Computed values

We ran BEEF-vdW on In₂Te₃ (indium sesquitelluride) in No. 156 and found that its density of states within about 0.2 eV of the Fermi energy is 0.448 states/eV per atom and its relative total energy (F4̄3m phase taken as zero) is 168.8 meV atom⁻¹.
We ran DFT (PBEsol) on In2B6N5P3 in P3m1 and found that its V/N is 10.3 Å^3/atom.
When SrNiPdSi in P-6m2 is calculated with PBEsol+DMFT, the largest long-lived d-shell local moment in the paramagnetic state is 0.063 μ_B, the maximum instantaneous local moment of a d shell is 0.939 μ_B and the QP mass enhancement is 1.135.
When Zn₂Au₂Ba₃P₄ in No. 164 (ε_biax = -3% in the (0001) plane) is calculated with DFT (PBEsol) (remark: doubtful), the strain energy is 16.58 meV atom⁻¹.
We ran SevenNet-0 (machine-learned potential) on Ga₂PSb in No. 156 (ordering with P3m1 symmetry, 12% of pairs unlike) and found that its V/N is 25.1 Å^3/atom.
When GaIn₃AsSb₃ in No. 160 (ε_biax = -0.8% in the (101̄0) plane) is calculated with BEEF-vdW, the V/N is 33.6 Å^3/atom.
We ran r2SCAN meta-GGA on Co₂Sc₄Li in No. 166 (remark: doubtful: it relaxed to a cell whose proportions differ from the given one's by over 8%) and found that its ΔHf is -0.06 eV atom⁻¹.
When HfZr2VN4 in Cm (+1.5% uniaxial strain along [100], other dimensions held) is calculated with HISS, the computed electronic band gap is 0.00 eV.